{"formula": "surface reaction Si₂H₆(ads) + I(ads) → SiH₃SiH₂(ads) + HI(ads) on Si-terminated TiSi(210) (lattice parameters b < c < a)", "xc": "harmonic transition-state theory on r²SCAN+rVV10//rev-vdW-DF2", "remark": "the same calculation in rev-vdW-DF2 missed its lab check on barriers; an adsorbate has partly split; only an estimate, as no saddle converged", "log10 of the forward reaction rate per site in s⁻¹ at unit coverages and 200 °C": -0.2, "log10 of the forward reaction rate per site in s⁻¹ at unit coverages and 300 °C": 2.2, "log10 of the forward reaction rate per site in s⁻¹ at unit coverages and 400 °C": 3.9}
{"formula": "magnesia", "sg": "Fm3̄m", "case": "Li–B complex (Li_Mg–B_Mg), charge -1, spin 1/2, about Cs symmetry, nucleus: B with 3 O at 1.51 to 1.58 Å, 1 Li at 2.50 Å and 2 Mg at 2.51 Å, part of the defect and with the most spin", "xc": "DD-PBE0 on HSE06 geometries", "isotropic hyperfine parameter a for ¹¹B [MHz]": 641, "¹¹B anisotropic hyperfine constant b (A∥ = a + 2b) [MHz]": 39.0, "C_Q(¹¹B) [MHz]": -1.57, "Voronoi atomic spin population ρ [electrons]": 0.669}
{"formula": "InGaZnO₄ with an amorphous structure", "case": "O atom (bonded to 3 In; 3.53 Å from the defect) at interstitial H (charge +1; as a hydroxyl; nearest metals Zn at 2.6 Å, In at 2.6 Å, Ga at 2.6 Å, In at 2.7 Å and Zn at 2.8 Å)", "xc": "LAK on r²SCAN geometries", "remark": "such values missed their lab check; a learned potential made the glass; includes a lasting rearrangement of the glass", "¹⁷O NMR quadrupolar coupling parameter C_Q [MHz]": 2.54}
{"formula": "β-Si₃N₄(0001) slab terminated by 6.0 NH₂ and 6.0 NH per square nanometer of surface", "case": "C atom (in a molecule with no bond to the surface; bonded to 2 H and 2 C; one of 2 alike) of intact adsorbed BuOH, coverage = 0.67/nm2", "xc": "HSE06 ΔSCF on r²SCAN+rVV10 geometries", "remark": "not checked against measurements", "core-level C 1s binding-energy shift (relative to C bonded to 2 H and 2 C in gaseous BuOH, a mean over 2 such atoms) [eV]": -1.22}
{"formula": "gas-phase oxidative addition of HF to RhCl₃ to form RhHCl₃F", "xc": "ωB97X-D3(BJ)", "remark": "a species has a lower, rearranged form", "F–H distance in the product (broken bond) [angstrom]": 2.45, "Mayer bond order between the formerly bonded F and H atoms in the product": 0.00, "length of the newly formed Rh–F bond in the product [angstrom]": 1.85, "Mayer bond index for the Rh-F bond formed in the product": 0.77, "length of the newly formed Rh–H bond in the product [angstrom]": 1.48, "Mayer bond index for the Rh-H bond formed in the product": 0.93}
{"formula": "carbon", "sg": "Fd3̄m", "case": "Ti_C at the 30° Shockley partial, Burgers vector 1/6⟨112⟩, line along ⟨110⟩, glide plane (111), core structure: glide set, with its core atoms paired along the line, one defect per 10.1 Å of line", "xc": "HSE06 on r²SCAN geometries", "remark": "the same calculation in r2SCAN missed its lab check in Si", "E_b to the dislocation (E_b > 0 attractive), E_F − E_VBM = 0.07 eV [eV]": 3.89, "E_b to the dislocation (E_b > 0 attractive), E_F − E_VBM = 5.13 eV [eV]": 4.94}
{"formula": "diamond cubic Si", "sg": "Fd-3m", "case": "Pt on Si's site next to interstitial Li, charge -1, spin 1, about Cs symmetry, nucleus: Si with 4 Si at 2.36 Å, 5.96 Å from the atom with the most spin, mean of 4 alike", "xc": "r²SCAN on HSE06 geometries", "remark": "the ground state is unsure; sensitive to the k-mesh; the isotropic part lacks core polarization", "isotropic hyperfine constant a(²⁹Si) [MHz]": -19.7, "b(²⁹Si) (A∥ = a + 2b) [MHz]": -1.83}
{"formula": "purple gold", "sg": "Fm3̄m", "case": "vacancy-assisted Ta migration, on the Al sublattice, in a pair with one Al vacancy", "xc": "RPBE on r²SCAN geometries", "remark": "not checked against measurements", "solute–vacancy binding enthalpy at 0 K (positive when the pair is bound) [eV]": 0.50}
{"formula": "amorphous Ga-Zn oxide (Ga:Zn = 2:1)", "case": "O atom (bonded to 2 Ga and 1 Zn; 2.37 Å from the defect) at interstitial H (charge -1; as a hydroxyl; nearest metals Ga at 2.4 Å, Ga at 2.5 Å, Ga at 2.6 Å, Ga at 2.8 Å and Zn at 3.0 Å)", "xc": "HSE06 on r²SCAN geometries", "remark": "such values missed their lab check; a learned potential made the glass; metals trap two of the electrons; includes a lasting rearrangement of the glass", "¹⁷O NMR quadrupolar coupling parameter C_Q [MHz]": 6.48}
{"formula": "amorphous In-Ga-Zn oxide (In:Ga:Zn = 5:1:3)", "case": "O atom (bonded to 4 In at 2.15 to 2.26 Å), defect-free, quenched sample 6", "xc": "r²SCAN", "remark": "such values missed their lab check; a learned potential made the glass", "¹⁷O NMR quadrupolar coupling parameter C_Q [MHz]": -1.55, "electric field gradient asymmetry parameter": 0.20}
{"formula": "TS4 of Si-N bond breaking in SiF₃-NHCH₃ (SiCN cluster model) by H₃PO₄ in water", "case": "3 further explicit waters, etchant at 1 mol/L, associative path; at this point: H transfer", "xc": "ωB97M-V/SMD//B3LYP-D4", "WBI of the Si–N bond to the leaving group": 0.44, "central Si atomic charge (IAO) [e]": 1.93, "IAO partial charge of the leaving nitrogen atom [e]": -0.61}
{"formula": "alpha-quartz silicon dioxide", "sg": "P3₂21", "case": "H–Mg complex (Hᵢ–Mg_Si), global-minimum configuration found for each charge state", "xc": "r²SCAN", "remark": "the supercell may bias an open shell's anisotropy; not checked against measurements", "minimum principal component of the elastic dipole tensor for q = 0 (positive = expansive) [eV]": 0.0, "median of the three elastic dipole tensor eigenvalues for the defect with charge 0 (positive when the crystal tends to expand) [eV]": 5.0, "maximum eigenvalue of the elastic dipole tensor P_ij for q = 0 (positive = expansive) [eV]": 10.7}
{"formula": "an O dangling bond (backed by three Hf) with Cl in place of the O near the interface of amorphous HfO2 on monolayer MoS2", "case": "1.5 Å into the amorphous HfO2 from interface 2", "xc": "r²SCAN+rVV10", "remark": "one site in one model; shallow levels aren't counted", "stable net charge for a Fermi energy anywhere between the band edges of the MoS₂ monolayer [e]": 0.00}
{"formula": "Cl-decorated Σ3 (111)[11̄0] STGB of BCC W", "case": "interstitial occupancy, solute areal density of 5.75×10¹⁴ cm⁻²", "xc": "LAK + Landauer transport", "remark": "the same calculation in r2SCAN missed its lab check on pure metals' clean boundaries; the functionals differ widely on the added resistance; may not be converged", "solute-induced increase in specific grain boundary resistance [fΩ m²]": 0.15, "resistance–area product (RA) [fΩ m²]": 1.82, "average reflection probability R [%]": 57.3, "Landauer conductance per unit area [×10¹⁵ S/m²]": 0.3147}
{"formula": "4H-silicon carbide", "case": "O–Ga complex (Oᵢ–Ga_Si), global-minimum configuration found for each charge state", "xc": "HSE06", "remark": "the pair may not be bound; not checked against measurements", "(0/-1) level relative to the valence band maximum [eV]": 1.54, "rate of change with pressure of E_T − E_V for the (0/-1) level [meV/GPa]": 1, "pressure dependence of the (0/-1) level depth below E_C, d(E_C − E_T)/dP [meV/GPa]": 2}
{"formula": "ferroelectric orthorhombic hafnium dioxide", "case": "Zr–Si complex (Zr_Hf–Si_Hf), charge +1, spin 1/2, about C1 symmetry, nucleus: Hf with 7 O at 2.01 to 2.48 Å, 2.48 Å from the atom with the most spin", "xc": "HSE06", "remark": "the electron may be partly the host's own", "Voronoi atomic spin population ρ [electrons]": -0.004, "d-orbital spin population in the atom's PAW sphere [electrons]": -0.003}
{"formula": "ScAl7N8", "sg": "Cm", "case": "Cd on Al's site, an ordered alloy, on the 2a site with 4 N neighbours at a mean 1.91 Å", "xc": "DD-RSH-CAM", "remark": "this charge state isn't settled", "nearest-neighbour distance d_NN of Cd (neighbour: N), charge +1 [angstrom]": 2.15, "Cd displacement from the ideal lattice site, charge state +1 [angstrom]": 0.16}
{"formula": "fivefold-coordinated site on ScF₃(100)", "case": "top Sc atom (originally bonded to 5 F) carrying 1 CH3CN, surface area of 1.62 nm² per cell", "xc": "r²SCAN+rVV10", "remark": "includes a rearrangement of the surface", "Bader charge q of the scandium atom [e]": 2.28, "Q_Bader(ligands, total) [e]": 0.09, "outward atomic displacement of Sc [angstrom]": 0.06, "shortest bond length between the Sc atom and the surface [angstrom]": 1.98, "N_b(Sc–surface), remaining": 5}
{"formula": "gas-phase protolysis of the Rh–Cp bond in Rh(CH2CHCHCH2)Cp by CH₃OH, giving Rh(CH₂CHCHCH₂)(CH₃O) + CpH", "xc": "transition-state theory with Eckart tunneling on ωB97M-V//ωB97X-D3(BJ)", "remark": "this method missed its lab check on rates", "base-10 logarithm of the high-pressure-limit probability of reaction per collision at 100 °C": -24.8, "base-10 logarithm of the high-pressure-limit probability of reaction per collision at 200 °C": -20.4, "base-10 logarithm of the high-pressure-limit probability of reaction per collision at 300 °C": -17.7, "base-10 logarithm of the high-pressure-limit probability of reaction per collision at 400 °C": -15.8}
{"formula": "the aqueous oxidation of the Si-C bond of SiF3-CH2SiH3 (a cluster model of SiC or SiCO) by H2SO5", "case": "3 further explicit waters, etchant at 1 mol/L, its parts already together, multistep oxidation", "xc": "PBE0-D3(BJ)/SMD//B3LYP-D4", "remark": "this method missed its lab check; in ωB97M-V/SMD it lies below a neighboring minimum, so is no barrier from that side", "Gibbs free energy difference ΔG at 25 °C of transition state 1 (Si-O formation accompanied by H transfer) with respect to the sum of the isolated reactants [kJ/mol]": 60.8}
{"formula": "bare tetragonal SrTiO3(001), TiO2-ended", "case": "ordered monolayer of the phosphonic acid C12H27O3P (R-PO(OH)2 → RPO3H* + H*, R = dodecyl, H* on a surface anion), 4.95 molecules per nm², 3 per cell", "xc": "optB88-vdW on rev-vdW-DF2 geometries", "remark": "this kind of calculation missed its lab check; such changes were mostly too negative; a proton has passed between the heads, so the equation gives their average form", "ΔΦ (vacuum level shift, no band bending) [eV]": -0.76}
{"formula": "surface reaction HI(ads) → H(ads) + I(ads) on tetragonal WSi₂(112) (Si-terminated, Cl precoverage 4.8 nm⁻²)", "case": "in-plane cell area 1.24 nm²", "xc": "harmonic transition-state theory on rev-vdW-DF2", "remark": "this method missed its lab check on clean surfaces' barriers", "log10 k_fwd (s⁻¹) at 200 °C": 9.4, "log10 k_fwd (s⁻¹) at 300 °C": 9.9, "log10 k_fwd (s⁻¹) at 400 °C": 10.3}
{"formula": "rhombohedral perovskite lanthanum aluminum oxide", "case": "Ca at the La position, total magnetization (μB): 2 for q = +1, 1 for q = 0", "xc": "HSE06", "remark": "such values missed their lab check", "E_rel (q = 0, from the q = +1 geometry) [eV]": 1.03}
{"formula": "reaction tmm* → CH2C(CH)CH2* + H* on Al-terminated Ni2Al3(10-11)", "case": "tmm: trimethylenemethane", "xc": "r²SCAN+rVV10//rev-vdW-DF2", "remark": "the same calculation in rev-vdW-DF2 missed its lab check", "activation energy from the adsorbed reactant [eV]": 2.02}